Simulation summary

ZnPt4Pd4 in I4/mmm; DFT (r2SCAN); states at the Fermi level 1.12 per eV per atom
RuCoMg2P2 in Ibam; DFT (r2SCAN); states at the Fermi level 0.48 per eV per atom
AuTi6As2 in P-62m; DFT (r2SCAN); states at the Fermi level 0.64 per eV per atom
InPtTi4 in C2/m; DFT (r2SCAN); states at the Fermi level 0.66 per eV per atom